{"compound": "bilayer with LaOCl on top of InSe", "method": "r2SCAN+rVV10", "interlayer binding energy per unit area [meV/Å^2]": 10.5, "interlayer spacing [Å]": 3.37, "potential step due to the interface dipole [eV]": -0.0659}
{"compound": "bilayer with MoS₂ on top of BiOBr", "method": "r2SCAN+rVV10", "interlayer binding energy per unit area [meV/Å^2]": 13.9, "interlayer spacing [Å]": 3.40, "potential step due to the interface dipole [eV]": 0.219}
{"compound": "bilayer with PtSeTe on top of HfSeS", "method": "r2SCAN+rVV10", "remark": "unreliable, as it has next to no gap", "interlayer binding energy per unit area [meV/Å^2]": 14.3, "interlayer spacing [Å]": 3.56, "potential step due to the interface dipole [eV]": -0.133}
{"compound": "bilayer with MoS₂ on top of PtSTe", "method": "r2SCAN+rVV10", "interlayer binding energy per unit area [meV/Å^2]": 16.4, "interlayer spacing [Å]": 3.63, "potential step due to the interface dipole [eV]": 0.171}
{"compound": "bilayer with CF on top of GaTe", "method": "r2SCAN+rVV10", "interlayer binding energy per unit area [meV/Å^2]": 12.1, "interlayer spacing [Å]": 3.33}
{"compound": "bilayer with MoS₂ on top of Mo₀.₅W₀.₅Se₂", "method": "r2SCAN+rVV10", "interlayer binding energy per unit area [meV/Å^2]": 17.6, "interlayer spacing [Å]": 3.47, "potential step due to the interface dipole [eV]": 0.0432}
{"compound": "bilayer with PbI₂ on top of SnS₂", "method": "r2SCAN+rVV10", "interlayer binding energy per unit area [meV/Å^2]": 9.93, "interlayer spacing [Å]": 3.57, "potential step due to the interface dipole [eV]": -0.0451}
{"compound": "WSeTe on MoSeS", "method": "r2SCAN+rVV10", "interlayer binding energy per unit area [meV/Å^2]": 18.1, "interlayer spacing [Å]": 3.63, "potential step due to the interface dipole [eV]": -0.177}
{"compound": "bilayer with LaOCl on top of WSe₂", "method": "r2SCAN+rVV10", "interlayer binding energy per unit area [meV/Å^2]": 13.1, "interlayer spacing [Å]": 3.40, "potential step due to the interface dipole [eV]": -0.0726}
{"compound": "Ca(OH)2 on WTeS", "method": "r2SCAN+rVV10", "interlayer binding energy per unit area [meV/Å^2]": 13.7, "interlayer spacing [Å]": 2.33, "potential step due to the interface dipole [eV]": -0.174}
{"compound": "bilayer with HfSeS on top of PtSTe", "method": "r2SCAN+rVV10", "interlayer binding energy per unit area [meV/Å^2]": 14.3, "interlayer spacing [Å]": 3.58, "potential step due to the interface dipole [eV]": 0.163}
{"compound": "ZrS2 on HfS2", "method": "r2SCAN+rVV10", "interlayer binding energy per unit area [meV/Å^2]": 13.7, "interlayer spacing [Å]": 3.30, "potential step due to the interface dipole [eV]": 0.0243}